| Compound | Space group | Case | Theory | Remark | net spin moment [μB/atom] | lab value |
|---|---|---|---|---|---|---|
| Li2MnSiSe4 | I-42m | +0.75% biaxial strain in the (001) plane | MS2 | - | 0.62 | - |
| orthorhombic cobalt metal (Co) | Cmcm | FM | hybrid DFT (HSE06) | - | 1.95 | Co (phase not stated): saturation moment per atom = 1.72 μB (saturation moment) |
| orthorhombic Ga2 Mn1 O8 Sb1 | Cmmm | pressure: 10 GPa | DFT-PBEsol | - | 0.17 | - |
| orthorhombic B1 C3 Co2 | Fmmm | - | DFT-PBEsol | doubtful | 0.04 | - |
| tetragonal rubidium manganese phosphide (RbMnP) | P4/nmm | - | BEEF-vdW | - | 0.00 | - |
| tetragonal Ni-Au compound Ni3Au | I4/mmm | lattice fixed to that of Ni3Cu | HSE12s | doubtful: the run may have ended in a false, metastable or unconverged electronic or spin state | 0.71 | unstrained Ni0.75Au0.25 (alloy, Fm-3m): saturation moment per atom = 0.32 μB (quenched solid solution, from saturation magnetisation extrapolated to 0 K) |
| cubic C4H12Br4FeP | F-43m | (001) plane strained biaxially by -1% | PBEsol+SOC | - | 0.23 | - |
| rhombohedral potassium copper phosphide (K4CuP2) | R-3m | - | hybrid DFT (HSE06) | - | 0.14 | - |